{"formula": "Ni3Te2Se4", "sg": "C2/m, No. 12", "case": "(010) facet, t_film = 7.3 Å", "xc": "DFT-r2SCAN", "average distance from each atom to its closest neighbor [angstrom]": 2.323, "height difference between the highest and lowest nuclei in the film [angstrom]": 5.513, "minimum nearest-neighbour distance [angstrom]": 2.226}
{"formula": "HfZrAuAg", "sg": "P4mm, No. 99", "xc": "DFT (LDA)", "mean density of states in a window of roughly ±0.2 eV centred on EF [states/eV per atom]": 0.532, "Fermi-surface average of vF [10⁵ m/s]": 4.698}
{"formula": "MgMnBi2S4Br2", "sg": "C2/m", "case": "(110) surface, 11.1 Å film", "xc": "r²SCAN+rVV10", "remark": "not the ground state", "conduction band minimum below the vacuum level [eV]": 4.1}
{"formula": "WMo3S4Se4", "sg": "Pmm2, No. 25", "xc": "TASK", "computed widest gap in the density of states around EF [eV]": 1.086, "computed HOMO-LUMO gap [eV]": 1.086}
{"formula": "Pd2GeSi", "sg": "P4mm, No. 99", "case": "(110) facet, t_film = 19.3 Å", "xc": "DFT-r2SCAN", "WF [eV]": 4.7}
{"formula": "Ga5AlP5Sb", "sg": "Pmm2, No. 25", "xc": "DFT-HSE06", "formation enthalpy [eV atom⁻¹]": -0.5}
{"formula": "ScBiTe3", "sg": "R3m, No. 160", "case": "atomically thin sheet, 2L", "xc": "DFT-r2SCAN", "remark": "doubtful", "conduction band minimum below the vacuum level [eV]": 5.7}
{"formula": "Ba3AlGaGeSi", "sg": "Cc, No. 9", "xc": "MACE-MPA-0 (machine-learned potential)", "formation enthalpy [eV atom⁻¹]": -0.5}
{"formula": "scotlandite (lead sulfite)", "case": "(010) facet, t_film = 5.3 Å", "xc": "HSE06@PBE", "computed band gap Eg [eV]": 4.4}
{"formula": "MgFe2P2O8", "sg": "P1, No. 1", "case": "neutral Mg interstitial, supercell of 26 atoms", "xc": "DFT-HSE06", "computed HOMO-LUMO gap [eV]": 1.821, "total spin moment ms of the cell [μ_B]": 14, "maximum spin magnetic moment on a single atom [μ_B]": 3.300}
{"formula": "MgNbRuAl", "sg": "F-43m, No. 216", "case": "(110) facet, t_film = 17.7 Å", "xc": "r²SCAN+rVV10", "remark": "doubtful: it includes the strain energy of another functional's geometry", "surface energy γ [J/m2]": 2.3}
{"formula": "Cd5Hg3Se4Te4", "sg": "Pm, No. 6", "case": "substitutional As on the Te site (site 1 of 4), 1 of 8 replaced", "xc": "r²SCAN+rVV10", "substitution energy E_sub [eV]": 1.5}
{"formula": "Mn3PtS8", "sg": "R-3m, No. 166", "case": "atomically thin sheet, 1-layer-thick film", "xc": "rVV10", "remark": "doubtful: the gap is so narrow that the bands may be inverted", "electron effective mass m* [m_0]": 0.31}
{"formula": "KNa2Pb2Cl8", "sg": "P-1, No. 2", "xc": "DFT-PBEsol", "remark": "doubtful: it relaxed to a cell whose proportions differ from the given one's by over 8%", "volume per atom [Å³/atom]": 30}
{"formula": "bismuth oxytelluride", "sg": "I4/mmm, No. 139", "case": "substitutional In on the Bi site, 10% In doping", "xc": "ωB97X", "computed widest gap in the density of states around EF [eV]": 4.162, "computed HOMO-LUMO gap [eV]": 4.162}
{"formula": "CsSnBi", "sg": "P6_3mc, No. 186", "case": "(11-20) facet, t_film = 9.2 Å", "xc": "vdW-DF3-opt1", "ionization potential [eV]": 3.5}